Calculated properties

When hexagonal AlN (P63mc, no. 186) (wurtzite-type, sheared along [-1-123] on (11-22) with the remaining stresses relaxed to zero) is calculated with r²SCAN (remark: on a k-mesh that may miss the band edges), the calculated Eg at 17.5% strain in shear is 4.16 eV, the calculated Eg at 21% strain in shear is 4.00 eV, the calculated Eg at 24.5% strain in shear is 3.88 eV, the calculated Eg at 26.2% strain in shear is 3.84 eV and the calculated Eg at 28% strain in shear is 3.82 eV. When an ordered alloy with As on 1 of 32 Si sites in Si (Fd-3m) (neutral Si31As cell of symmetry I-43m, in tension along [111], other stresses relaxed) is calculated with r²SCAN (remark: run without spin, though a magnetic state lies lower at the highest stress; on a k-mesh that may miss the band edges), the calculated energy gap Eg at 0% elongation (top of the filled states to bottom of the empty states, vanishing if the solute adds free electrons or holes) is 0.00 eV, the calculated energy gap Eg at 1% elongation (top of the filled states to bottom of the empty states, vanishing if the solute adds free electrons or holes) is 0.00 eV, the calculated energy gap Eg at 2.5% elongation (top of the filled states to bottom of the empty states, vanishing if the solute adds free electrons or holes) is 0.00 eV, the calculated energy gap Eg at 5% elongation (top of the filled states to bottom of the empty states, vanishing if the solute adds free electrons or holes) is 0.00 eV, the calculated energy gap Eg at 7.5% elongation (top of the filled states to bottom of the empty states, vanishing if the solute adds free electrons or holes) is 0.00 eV and the calculated energy gap Eg at 10% elongation (top of the filled states to bottom of the empty states, vanishing if the solute adds free electrons or holes) is 0.00 eV.